Computed values

At the PBEsol on HSE06 geometries level, interstitial H (charge -1; 0.1 Å into the Si from the interface; nearest its centre are H at 0.0 Å, Si at 1.5 Å and O at 2.3 Å) in a stack of SiO2 on Si(110) (remark: atoms' shifts narrowly missed their lab check; one small model of the interface) shows a defect-induced O 1s BE shift in the initial-state approximation (one atom, 3.5 Å from the defect center) of -0.33 eV, a defect-induced Si 2p BE shift in the initial-state approximation (one atom, 3.5 Å from the defect center) of -0.36 eV, a defect-induced Si 2p BE shift in the initial-state approximation (one atom, 3.8 Å from the defect center) of -0.35 eV and a defect-induced Si 2p BE shift in the initial-state approximation (one atom, 3.9 Å from the defect center) of -0.40 eV.
According to PBEsol on r²SCAN geometries, interstitial O (1.7 Å into the amorphous HfO2 from the electrode's outer plane; nearest its centre are O at 0.0 Å, Ti at 1.9 Å and Hf at 2.0 Å) in a stack of TiN(001)/a-HfO2/TiN(001) stack (remark: atoms' shifts narrowly missed their lab check; one small model of the interface; the stack has a lower, rebuilt form; includes a wider rearrangement of the stack; atoms move off their sites) has a defect-induced O 1s BE shift in the initial-state approximation (one atom, 3.4 Å from the defect center) of -0.07 eV, a defect-induced Ti 2p BE shift in the initial-state approximation (one atom, 3.4 Å from the defect center) of 0.10 eV, a defect-induced O 1s BE shift in the initial-state approximation (one atom, 3.5 Å from the defect center) of -0.66 eV and a defect-induced Ti 2p BE shift in the initial-state approximation (one atom, 3.6 Å from the defect center) of 0.12 eV.
According to PBEsol on r²SCAN geometries, an O vacancy (3.9 Å into the amorphous Al2O3 from the electrode's outer plane; nearest its centre are Al at 2.2 Å, Al at 2.2 Å and O at 2.3 Å) in a stack of amorphous Al2O3 between TiN(001) electrodes with 5.2 more O per nm² (remark: atoms' shifts narrowly missed their lab check; one small model of the interface; the stack has a lower, rebuilt form) has an initial-state O 1s core-electron binding energy shift (ΔCEBE) induced by the defect on one atom lying 2.7 Å from its centre, the higher in value of 2 classes at that radius of 0.62 eV, a defect-induced O 1s BE shift in the initial-state approximation (one atom, 2.8 Å from the defect center) of 0.51 eV, a defect-induced initial-state O 1s binding-energy shift averaged over 2 atoms 2.9 Å from the defect center of 0.33 eV, a defect-induced O 1s BE shift in the initial-state approximation (one atom, 3.2 Å from the defect center) of -0.01 eV, a defect-induced ΔE_B(O 1s) (initial state, one atom 3.3 Å from the defect center, lower of 2 distinct values there) of -0.02 eV and an initial-state O 1s core-electron binding energy shift (ΔCEBE) induced by the defect on one atom lying 3.3 Å from its centre, the higher in value of 2 classes at that radius of 0.26 eV.
According to PBEsol on HSE06 geometries, interstitial H (charge -1; 4.2 Å into the amorphous Si4O5N2 from the interface; nearest its centre are H at 0.0 Å, Si at 1.5 Å and H at 1.6 Å) in a stack of Si4O5N2 on (001) silicon (remark: atoms' shifts narrowly missed their lab check; one small model of the interface) has a defect-induced O 1s BE shift in the initial-state approximation (one atom, 4.3 Å from the defect center) of -0.51 eV.
According to PBEsol on HSE06 geometries, an O vacancy with added H (charge +1; 0.4 Å into the amorphous SiO2 from the interface; nearest its centre are H at 0.0 Å, Si at 1.5 Å and Zn at 1.9 Å) in a stack of all-amorphous SiO2-on-InGaZnO4 stack (remark: atoms' shifts narrowly missed their lab check; one small model of the interface) has an initial-state O 1s core-electron binding energy shift (ΔCEBE) induced by the defect on one atom lying 2.8 Å from its centre, the higher in value of 2 classes at that radius of 0.67 eV, a defect-induced In 3d BE shift in the initial-state approximation (one atom, 2.9 Å from the defect center) of 0.61 eV, a defect-induced O 1s BE shift in the initial-state approximation (one atom, 2.9 Å from the defect center) of 0.67 eV, a defect-induced Ga 2p BE shift in the initial-state approximation (one atom, 2.9 Å from the defect center) of 0.45 eV, a defect-induced Si 2p BE shift in the initial-state approximation (one atom, 3.1 Å from the defect center) of 0.37 eV and a defect-induced O 1s BE shift in the initial-state approximation (one atom, 3.2 Å from the defect center) of 0.59 eV.
According to PBEsol on r²SCAN geometries, La on Hf's site (2.8 Å into the orthorhombic Hf0.5Zr0.5O2 from the electrode's outer plane that the polarization points towards; nearest its centre are La at 0.0 Å, O at 2.2 Å and O at 2.3 Å) in a stack of o-Hf0.5Zr0.5O2 layer with TiN(111) contacts on both sides and a surplus of 5.6 O atoms per nm² (remark: atoms' shifts narrowly missed their lab check; one small model of the interface; the oxide has a head-to-head domain wall) has a defect-induced O 1s BE shift in the initial-state approximation (one atom, 2.7 Å from the defect center) of -0.01 eV, a defect-induced Ti 2p BE shift in the initial-state approximation (one atom, 3.0 Å from the defect center) of -0.19 eV, a change in Zr 3d binding energy on introducing the defect (initial-state model, single-atom value, 3rd highest among 3 kinds of site 3.4 Å from the defect centre) of -0.29 eV, a defect-induced chemical shift of the zirconium 3d binding energy (initial state, one atom, 2nd highest value among 3 environments at 3.4 Å from the defect centre) of -0.15 eV, an initial-state contribution to the defect-induced Zr 3d binding-energy shift ΔE_B of an individual atom 3.4 Å from the defect center (algebraically largest of 3 distinct shifts at that distance) of -0.07 eV and a defect-induced Hf 4f BE shift in the initial-state approximation (one atom, 3.4 Å from the defect center) of -0.08 eV.
According to PBEsol on HSE06 geometries, an O vacancy (charge +2; 3.8 Å into the amorphous SiO2 from the interface at the C face (000-1) of 4H-SiC; nearest its centre are O at 2.3 Å, Si at 2.6 Å and O at 2.8 Å) in a stack of SiO2/4H-SiC stack with (0001) and (000-1) interfaces (remark: atoms' shifts narrowly missed their lab check; one small model of the interface; atoms move off their sites) has a defect-induced O 1s BE shift in the initial-state approximation (one atom, 2.3 Å from the defect center) of 1.93 eV, a defect-induced Si 2p BE shift in the initial-state approximation (one atom, 2.6 Å from the defect center) of 1.76 eV, a defect-induced O 1s BE shift in the initial-state approximation (one atom, 2.8 Å from the defect center) of 1.43 eV, a defect-induced O 1s BE shift in the initial-state approximation (one atom, 2.9 Å from the defect center) of 1.73 eV, a change in O 1s binding energy on introducing the defect (initial-state model, single-atom value, 3rd highest among 3 kinds of site 3.0 Å from the defect centre) of 0.96 eV and a defect-induced chemical shift of the oxygen 1s binding energy (initial state, one atom, 2nd highest value among 3 environments at 3.0 Å from the defect centre) of 1.15 eV.
According to PBEsol on HSE06 geometries, an O vacancy with 2 La in place of 2 Hf beside it (charge 0; 0.9 Å into the monoclinic HfO2 from the interface; nearest its centre are La at 1.9 Å, La at 2.0 Å and O at 2.1 Å) in a stack of m-HfO2(001) on a-SiO2 (remark: atoms' shifts narrowly missed their lab check; one small model of the interface; includes a wider rearrangement of the stack) has a defect-induced O 1s BE shift in the initial-state approximation (one atom, 2.1 Å from the defect center) of 0.18 eV, a defect-induced O 1s BE shift in the initial-state approximation (one atom, 2.5 Å from the defect center) of -0.80 eV, a defect-induced ΔE_B(O 1s) (initial state, one atom 2.8 Å from the defect center, lower of 2 distinct values there) of -0.36 eV, an initial-state O 1s core-electron binding energy shift (ΔCEBE) induced by the defect on one atom lying 2.8 Å from its centre, the higher in value of 2 classes at that radius of 0.31 eV, a defect-induced ΔE_B(O 1s) (initial state, one atom 2.9 Å from the defect center, lower of 2 distinct values there) of -0.35 eV and an initial-state O 1s core-electron binding energy shift (ΔCEBE) induced by the defect on one atom lying 2.9 Å from its centre, the higher in value of 2 classes at that radius of 0.33 eV.